DFT results

GGA-PBEsol gives monoclinic GeSi6Sn (Pm) a shortest distance from Ge to its first shell of neighbours of 2.401 Å and a longest distance from Ge to its first shell of neighbours of 2.565 Å.

GGA-PBEsol gives monoclinic GeSi2 (C2/m) a shortest distance from Ge to its first shell of neighbours of 2.401 Å and a longest distance from Ge to its first shell of neighbours of 2.460 Å.

r²SCAN gives monoclinic GeSi7 (Pm) a shortest distance from Ge to its first shell of neighbours of 2.382 Å and a longest distance from Ge to its first shell of neighbours of 2.409 Å.

GGA-PBEsol gives monoclinic Co4Ge4SrZr (C2/m) a shortest distance from Ge to its first shell of neighbours of 2.262 Å and a longest distance from Ge to its first shell of neighbours of 2.571 Å.

GGA-PBEsol gives NbReGe2Si2 (Cm) a shortest distance from Ge to its first shell of neighbours of 2.648 Å and a longest distance from Ge to its first shell of neighbours of 2.715 Å.

GGA-PBEsol gives SnGeO4 (Cmmm) (+4.5% uniaxial strain along [100]) (remark: doubtful) a shortest distance from Ge to its first shell of neighbours of 1.922 Å and a longest distance from Ge to its first shell of neighbours of 1.974 Å.

r²SCAN predicts that monoclinic GeOP2Si (P21) has a shortest distance from Ge to its first shell of neighbours of 1.826 Å and a longest distance from Ge to its first shell of neighbours of 1.826 Å.

r²SCAN predicts that monoclinic Ge3SiSn2 (Cm) has a shortest distance from Ge to its first shell of neighbours of 2.386 Å and a longest distance from Ge to its first shell of neighbours of 2.692 Å.

GGA-PBE gives monoclinic GeN8Si4Sn (Pm) a shortest distance from Ge to its first shell of neighbours of 1.853 Å and a longest distance from Ge to its first shell of neighbours of 1.860 Å.

GGA-PBEsol predicts that monoclinic Ge2O8SiSn (C2) has a shortest distance from Ge to its first shell of neighbours of 1.744 Å and a longest distance from Ge to its first shell of neighbours of 1.758 Å.

GGA-PBEsol gives monoclinic Ge3O8Si (C2/m) a shortest distance from Ge to its first shell of neighbours of 1.856 Å and a longest distance from Ge to its first shell of neighbours of 1.923 Å.

r²SCAN gives monoclinic GeNiPt3Si3 (Pm) a shortest distance from Ge to its first shell of neighbours of 2.430 Å and a longest distance from Ge to its first shell of neighbours of 2.645 Å.

r²SCAN predicts that Mg2GeSiN4 (Pc) has a shortest distance from Ge to its first shell of neighbours of 1.844 Å and a longest distance from Ge to its first shell of neighbours of 1.873 Å.

GGA-PBE gives GeSi2O6 (C222) (+2% uniaxial strain along [001]) (remark: doubtful) a shortest distance from Ge to its first shell of neighbours of 1.761 Å and a longest distance from Ge to its first shell of neighbours of 1.761 Å.

GGA-PBEsol gives monoclinic Ge2In2O7 a shortest distance from Ge to its first shell of neighbours of 1.733 Å and a longest distance from Ge to its first shell of neighbours of 1.767 Å.

r²SCAN predicts that Si8C5Ge3 (Cm) has a shortest distance from Ge to its first shell of neighbours of 2.245 Å and a longest distance from Ge to its first shell of neighbours of 2.332 Å.

GGA-PBE predicts that monoclinic Ge4O12TiZr (C2) (remark: doubtful) has a shortest distance from Ge to its first shell of neighbours of 1.762 Å.

GGA-PBEsol predicts that a sheet of Sn2Ge2S4TeSe3 (+1.6% biaxial strain in its plane) (remark: doubtful: the k-mesh, or the interpolation on it, may be too coarse) has a shortest distance from Ge to its first shell of neighbours of 2.475 Å.

GGA-PBE gives monoclinic GeNiPtSi (Pm) a shortest distance from Ge to its first shell of neighbours of 2.344 Å and a longest distance from Ge to its first shell of neighbours of 2.765 Å.

GGA-PBE gives Sn2Ge2SeTe3 (Cm) a shortest distance from Ge to its first shell of neighbours of 2.860 Å and a longest distance from Ge to its first shell of neighbours of 3.344 Å.

GGA-PBE gives Ge2SiN4 (P21/m) a shortest distance from Ge to its first shell of neighbours of 1.848 Å and a longest distance from Ge to its first shell of neighbours of 1.878 Å.

GGA-PBEsol predicts that monoclinic Ge3Sn (C2/m) has a shortest distance from Ge to its first shell of neighbours of 2.439 Å and a longest distance from Ge to its first shell of neighbours of 2.623 Å.